Simulation summary

Calculations on substitutional silicon on the gallium site complexed with substitutional manganese on the gallium site (Si_{Ga}–Mn_{Ga}) in wurtzite GaN (space group P6₃mc) (charge 0, spin 5/2, about Cs symmetry, nucleus: Mn with 4 N at 2.07 to 2.13 Å, part of the defect and with the most spin) with hybrid DFT (HSE06) (remark: transition-metal guests' couplings missed their lab check; the orbital term is left out, and may be large) yield a manganese-55 hyperfine tensor eigenvalue closest to zero of -107 MHz, an intermediate-magnitude principal value of the ⁵⁵Mn hyperfine tensor of -107 MHz, an A(⁵⁵Mn) principal value of largest magnitude of -110 MHz and a ⁵⁵Mn A_iso (core-polarisation contribution) of -225 MHz.

With hybrid DFT (HSE06), we obtain for Mn on Mg's site in MgO (space group Fm-3m) (charge 0, spin 5/2, about Oh symmetry, nucleus: Mn with 6 O at 2.16 Å, part of the defect and with the most spin) (remark: transition-metal guests' couplings missed their lab check; the orbital term is left out, and may be large) a manganese-55 hyperfine tensor eigenvalue closest to zero of -156 MHz, an intermediate-magnitude principal value of the ⁵⁵Mn hyperfine tensor of -156 MHz, an A(⁵⁵Mn) principal value of largest magnitude of -156 MHz and a ⁵⁵Mn A_iso (core-polarisation contribution) of -234 MHz.